Computed values

compound, symmetry, functional, remark, ΔH_f [eV per atom]
trigonal TiSnTaSe₆, P3m1, r2SCAN+D3(BJ), -, -0.85
orthorhombic Ni₃Rh₃Al₂, Pmmm, optB88-vdW, doubtful: it includes the strain energy of another functional's geometry, -0.46
rhombohedral CuLi₂InF₆, R3, SevenNet-0 (machine-learned potential), -, -2.34
Y2BiS2, I4/mmm, MACE-MPA-0 (machine-learned potential), -, -1.31
Mg2YSbO6, R3, DFT-PBEsol, -, -2.59
tetragonal FeRhAg, P4/nmm, DFT (LDA), not the ground state; doubtful: it includes the strain energy of another functional's geometry, 0.18
orthorhombic NiRh₂Cu₅, Pmmm, PET-OMat-S (machine-learned potential), -, 0.07
trigonal Zr₃TiSb₄, P3m1, LDA+SOC, doubtful: it includes the strain energy of another functional's geometry, -0.65
trigonal CGe₈Si₃, P3m1, WC, doubtful: it includes the strain energy of another functional's geometry, 0.26
monoclinic Ni₂In, C2/m, DFT-PBEsol, -, -0.02
TiMo2TaSi4, Pmm2, SevenNet-0 (machine-learned potential), -, -0.52
MgWN2, P63/mmc, hybrid DFT (HSE06), -, -0.95
hexagonal RbZrBr₃, P6₃/mmc, DFT (r2SCAN), -, -1.70
rhombohedral IrSn, R3̄m, DFT-PBEsol, -, 0.06
tetragonal CuZn₂GaTe₄, I4̄2m, DFT (LDA), doubtful: it includes the strain energy of another functional's geometry, -0.31
Mg4Pt3In, P4/mmm, SCAN+rVV10, doubtful: it includes the strain energy of another functional's geometry, -0.83